Computed values

La2RhPtP2 (space group P-6m2), (11-20) surface, 4.1 Å film by DFT-HSE06 -> workfunction 3.54 eV
LuGaO3 (space group R-3c) by DFT-PBEsol -> hole conductivity effective mass (directional harmonic mean) 1.076 mₑ, frequency of the highest optical mode at Γ in the computed cell 705.7 cm^-1
ZrSn2S5Se (space group Cm), sheet, 2 layers by r²SCAN+D3(BJ) -> hole conductivity effective mass (directional harmonic mean) 0.306 mₑ
AsCoNb4 (space group P4/mcc), (101)-oriented surface, 5.9 Å thick layer by DFT-r2SCAN -> workfunction 3.95 eV
MgNi5 (space group Cmmm), (100)-oriented surface, 10.7 Å thick layer by r²SCAN+rVV10 -> total magnetic moment per atom 0.50 Bohr magnetons per atom
FeGa2Al6 (space group P-62m) by DFT-PBEsol -> single-crystal elastic constant C13 60.77 GPa, single-crystal elastic constant C33 115.8 GPa, single-crystal elastic constant C44 44.79 GPa, maximum local spin moment 0.442 Bohr magnetons, Hill-averaged Poisson ratio 0.277, polycrystalline longitudinal sound velocity 6.012 km/s
Fe6Ge4Sc (space group R-3m), (0001)-oriented surface, 19.6 Å thick layer by DFT-r2SCAN (remark: not the ground state) -> workfunction 5.15 eV
AlAuS2 (space group C2/c), (001)-oriented surface, 14.6 Å thick layer by r²SCAN+SOC -> electron affinity 4.02 eV
AlCoFeNi (space group F-43m), Mn_Co, 1/8 substitution by DFT-HSE06 (remark: doubtful: it includes the strain energy of another functional's geometry) -> substitution energy 1.37 eV
ordered Ge0.375Si0.625 (space group I-42m), Sn_Ge (site 1 of 2), 1/24 substitution by DFT-r2SCAN -> substitution energy 0.50 eV
ordered Sr0.25Ca0.75Mg (space group P4/mmm), neutral Ca_Sr, 32-site supercell by DFT-r2SCAN -> density of states within about 0.4 eV of the Fermi energy 0.795 states/eV per atom
MgAuCu2 (space group I4/mmm) by DFT (LDA) (remark: doubtful: it includes the strain energy of another functional's geometry) -> E_f -0.22 eV/atom
Cu2Rh (space group P-3m1), Co_Rh, 1/9 substitution by DFT-r2SCAN -> substitution energy -0.01 eV
C2Ge3Si4Sn (space group Imm2), (100)-oriented surface, 7.0 Å thick layer by DFT-r2SCAN -> computed E_g^dir 0.577 eV
HfTiNi2Si2 (space group R3m), (11-20) surface, 9.9 Å film by GAM -> workfunction 4.00 eV
ilmenite-type CuO3V (space group R-3), Ag_V, 1/8 substitution by DFT-HSE06 (remark: doubtful: the run may have ended in a false, metastable or unconverged electronic or spin state) -> computed width of the largest electronic gap close to E_F 0.353 eV, computed E_gap (HOMO-LUMO) 0.000 eV, net spin magnetic moment per cell 2 Bohr magnetons, maximum local spin moment 0.732 Bohr magnetons
FeNa2O4Tl (space group P2/m), neutral V_O (6-fold site), 32-site supercell by PBEsol+DMFT -> long-time d-shell moment in the paramagnet (maximum over sites) 4.738 Bohr magnetons, highest instantaneous on-site magnetic moment of the d electrons 4.762 Bohr magnetons
LiO3Ru (space group C2/m), neutral V_O (site 1 of 2), pure-element reservoirs, 30-atom supercell by MACE-MPA-0 (machine-learned potential) -> formation energy E_f 1.70 eV
La3NiPt8 (space group R-3m), Zr_La (20-fold site), 1/12 substitution by DFT-PBEsol -> substitution energy 1.78 eV
ordered Ta1.75Nb0.25C (space group Pm) by PET-OMat-S (machine-learned potential) -> compression modulus 243 GPa
MgInVCl6 (space group P312), (11-20) surface, 12.6 Å film by DFT-r2SCAN (remark: doubtful: the reference from which the result counts may be unsound) -> E_surf 0.15 J m⁻²
Ga5MoSc2 (space group I4mm), neutral V_Mo, pure-element reservoirs, 32-atom supercell by DFT (LDA) (remark: doubtful: it includes the strain energy of another functional's geometry) -> formation energy E_f 1.00 eV
alpha-tellurium(IV) oxide (space group P41212), Fe_Te, 1/16 substitution by DFT-HSE06 (remark: doubtful: it includes the strain energy of another functional's geometry) -> substitution energy 0.42 eV
La3CuO6 (space group P2/m), (110) surface, 6.3 Å film by r²SCAN+D3(BJ)-ATM -> electron affinity 4.03 eV
Ge2HfTa2Zr (space group I4mm) by BEEF-vdW -> density of states within about 0.4 eV of the Fermi energy 0.492 states/eV per atom
AgAl5Ni4 (space group P4/mmm), (101)-oriented surface, 11.3 Å thick layer by optB86b-vdW -> workfunction 4.50 eV
CuMg3Pd (space group Cmcm), (100)-oriented surface, 6.7 Å thick layer by DFT-HSE06 -> workfunction 3.88 eV
AuPtTi (space group P4/nmm), (100)-oriented surface, 10.1 Å thick layer by DFT-r2SCAN -> workfunction 4.29 eV
Mg2InAl3O8 (space group C2/m), Co substituting for Al (4-fold site), 1 in 6 by DFT-HSE06 (remark: doubtful) -> computed width of the largest electronic gap close to E_F 2.815 eV
ordered ScP0.5As0.5 (space group R-3m), Sb_P, 1/13 substitution by optPBE-vdW (remark: doubtful: it includes the strain energy of another functional's geometry) -> substitution energy 1.61 eV
Al3CoSc2 (space group P63/mmc), (10-10)-oriented surface, 9.1 Å thick layer by DFT-r2SCAN -> workfunction 3.55 eV
HfZn8 (space group I4/mmm), neutral C_i, 27-site supercell by DFT-r2SCAN -> density of states within about 0.4 eV of the Fermi energy 0.303 states/eV per atom